DFT results

tetragonal Ta3WMn2 (1 0 1) surface (space group P4/mmm), slab thickness = 11.7 Å by DFT-PBEsol => net magnetic moment μ 0.25 Bohr magnetons per atom
MgZnGa (space group C2/m), (100) surface, 11.3 Å film by DFT (LDA) (remark: doubtful: it includes the strain energy of another functional's geometry) => specific surface energy 0.90 J/m2